{"compound": "GaAl₃Sb₄", "space_group": "Pm, monoclinic", "system": "neutral Al vacancy (V_Al) (site 1 of 3), 32-atom supercell, referenced to the pure elements", "method": "HSE06", "remark": "doubtful: it includes the strain energy of another functional's geometry", "formation energy [eV]": 3.42}
{"compound": "Ca₂TaPt₃Ge₄", "space_group": "P4̄m2, tetragonal", "system": "neutral Pt vacancy (V_Pt) (5-fold site), 30-atom supercell", "method": "PBEsol", "density of states within about 0.4 eV of the Fermi level [states/eV per atom]": 0.423}
{"compound": "Ti4AuSiN2", "space_group": "P-6m2", "system": "Ge substituting for Si, 1 in 4", "method": "r²SCAN", "density of states within about 0.4 eV of the Fermi level [states/eV per atom]": 0.489}
{"compound": "Zn₄S₃Se", "space_group": "P6₃mc, hexagonal", "system": "substitutional P on the Se site (P_Se), on 1 of 6 sublattice sites", "method": "HSE06", "remark": "doubtful: it includes the strain energy of another functional's geometry", "substitution energy [eV]": 2.38}
{"compound": "Pb₄CdS₅(001) surface", "space_group": "Immm, orthorhombic", "system": "10.3 Å thick film", "method": "HSE06", "mean distance to the nearest neighbour [Å]": 2.852, "distance between the film's outermost nuclei [Å]": 8.190, "shortest distance between two atoms [Å]": 2.830}
{"compound": "CaLa3Bi4", "space_group": "Pm-3m", "system": "Sr substituting for La, 1 in 12", "method": "SevenNet-l3i5 (machine-learned potential)", "substitution energy [eV]": 0.73}
{"compound": "In₃Ga₃SSe₅", "space_group": "Cm, monoclinic", "method": "HSE06+D3", "volume [Å³/atom]": 27.2}
{"compound": "Ir₂RhGa₆", "space_group": "P3̄m1, trigonal", "system": "substitutional Si on the Ga site (Si_Ga) (next to 4 Ir), on 1 of 24 sublattice sites", "method": "r²SCAN", "density of states within about 0.4 eV of the Fermi level [states/eV per atom]": 0.406}
{"compound": "HfTiCu(110) surface", "space_group": "I4mm, tetragonal", "system": "6.4 Å thick film", "method": "PBEsol", "density of states within about 0.2 eV of the Fermi level [states/eV per atom]": 1.477}
{"compound": "CrGeO₄(100) surface", "space_group": "I4₁md, tetragonal", "system": "9.3 Å thick film", "method": "HSE03", "ionization potential [eV]": 7.19}
{"compound": "HfZr3SeTe7", "space_group": "Pm", "system": "neutral Te vacancy (site 5 of 7), 24-atom cell, from the pure elements", "method": "LDA", "remark": "doubtful: it includes the strain energy of another functional's geometry", "formation energy [eV]": 3.09}
{"compound": "YPt₂Cu", "space_group": "P4/mmm, tetragonal", "system": "neutral Cu vacancy (V_Cu), 32-atom supercell, referenced to the pure elements", "method": "MACE-MPA-0 (machine-learned potential)", "formation energy [eV]": 0.72}
{"compound": "In₆NP₅", "space_group": "Pmm2, orthorhombic", "system": "substitutional Ge on the In site (Ge_In) (site 4 of 4), on 1 of 12 sublattice sites", "method": "r²SCAN", "lattice constant a [Å]": 4.051, "lattice constant b [Å]": 12.27, "lattice constant c [Å]": 5.675, "mean distance from the doped site to its 4 nearest neighbours [Å]": 2.371, "change in volume per atom [%]": -1.198}
{"compound": "Bi₂Sb₂Te₃Se₃", "system": "2D sheet", "method": "PBEsol+D3", "ionization potential [eV]": 5.18}
{"compound": "WMoSSe₃", "space_group": "P2/m, monoclinic", "method": "HISS", "computed smallest direct gap [eV]": 1.796, "hole mass (harmonic mean over directions) [m_e]": 0.803}
{"compound": "LaZnSi(112̄0) surface", "space_group": "P6₃/mmc, hexagonal", "system": "6.3 Å thick film", "method": "HSE06", "computed band gap [eV]": 0.00}
{"compound": "Pb2SSe", "space_group": "Cm", "system": "neutral H interstitial, 36-atom cell, from the pure elements", "method": "PBEsol", "formation energy [eV]": 0.95}
{"compound": "ZnCN2", "space_group": "C2", "system": "As substituting for N, 1 in 16", "method": "r²SCAN", "substitution energy [eV]": 2.30}
{"compound": "Co8Au", "space_group": "I4/mmm", "system": "(001) surface, 7.1 Å film", "method": "r²SCAN", "density of states within about 0.2 eV of the Fermi level [states/eV per atom]": 0.839, "spin polarisation near the Fermi level [%]": -67.47, "largest spin moment on one atom [μB]": 2.050}
{"compound": "LiAgHgBr₄", "space_group": "I4̄, tetragonal", "method": "LDA", "volume [Å³/atom]": 27.2}
{"compound": "MnPdO4", "space_group": "P21/c", "system": "Ag substituting for Pd, 1 in 6", "method": "r²SCAN", "net spin moment of the cell [μB]": 1, "largest spin moment on one atom [μB]": 2.540}
{"compound": "AuAg2S2", "space_group": "I4/mmm", "system": "N substituting for S, 1 in 10", "method": "HSE06+D3(BJ)", "density of states within about 0.4 eV of the Fermi level [states/eV per atom]": 0.209}
{"compound": "Au₈Cu(001) surface", "space_group": "I4/mmm, tetragonal", "system": "3.9 Å thick film", "method": "EAM (force field)", "surface energy [J/m2]": 1.47}
{"compound": "Ca2Pt3PdAl4", "space_group": "P-4m2", "system": "Ag substituting for Pt (4-fold site), 1 in 12", "method": "SevenNet-0 (machine-learned potential)", "remark": "doubtful: it relaxed to a cell whose proportions differ from the given one's by over 8%", "substitution energy [eV]": 1.49}
{"compound": "HfZr₂O", "space_group": "C2/c, monoclinic", "method": "MACE-MPA-0 (machine-learned potential)", "volume [Å³/atom]": 18.0}
{"compound": "Y₂ZrSb₃", "space_group": "I4/mmm, tetragonal", "system": "substitutional P on the Sb site (P_Sb) (next to 2 Y and 4 Zr), on 1 of 15 sublattice sites", "method": "HSE06", "substitution energy [eV]": -1.37}
{"compound": "chalcopyrite ZnSnP₂", "system": "substitutional Si on the P site (Si_P), on 1 of 16 sublattice sites", "method": "r²SCAN", "lattice constant a [Å]": 5.638, "lattice constant c [Å]": 11.41, "mean distance from the doped site to its 4 nearest neighbours [Å]": 2.483, "change in volume per atom [%]": 0.329}
{"compound": "CaLaGaSi", "space_group": "Amm2, orthorhombic", "system": "substitutional Ge on the Si site (Ge_Si), on 1 of 7 sublattice sites", "method": "HSE12s", "density of states within about 0.4 eV of the Fermi level [states/eV per atom]": 0.402}
{"compound": "Pd₄Te", "space_group": "P4̄2₁c, tetragonal", "method": "vdW-DF2", "remark": "doubtful: it includes the strain energy of another functional's geometry", "formation energy [eV/atom]": 0.04}
{"compound": "IrRh₂CoAl₄(112̄0) surface", "space_group": "R3̄m, rhombohedral", "system": "4.2 Å thick film", "method": "r2SCAN+rVV10", "magnetic moment [μB/atom]": 0.20}
{"compound": "Li6Nb2PO6", "space_group": "P1", "system": "close pair", "method": "HSE06", "remark": "doubtful", "computed widest gap near the Fermi level [eV]": 1.476}
{"compound": "GeSb₂SeTe₃", "space_group": "Pm, monoclinic", "method": "rev-vdW-DF2", "computed gap between filled and empty levels [eV]": 0.175}